Formula & Case & Method & Remark & q_IAO(O) in the ground state [e] \\
\hline
SiO2/4H-SiC(1-100) interface & O atom (bonded to 2 Si at 1.64 Å with an angle of 137°; 3.6 Å from the defect's centre; 4.7 Å into the amorphous SiO2 from the other interface) at interstitial C (charge 0; 5.7 Å into the amorphous SiO2 from the interface) in a stack & HSE06 & one small model of the interface & -0.91 \\
HfO2 on InGa3Zn2O8 (both amorphous) & O atom (bonded to 2 Ga at 1.84 to 1.93 Å and 1 Hf at 2.14 Å; 3.2 Å from the defect's centre; 0.6 Å into the amorphous InGa3Zn2O8 from the interface) at a Ga vacancy with added H (charge -2; 3.0 Å into the amorphous InGa3Zn2O8 from the interface) in a stack & HSE06 & one small model of the interface; includes a wider rearrangement of the stack; an unsure alignment & -0.82 \\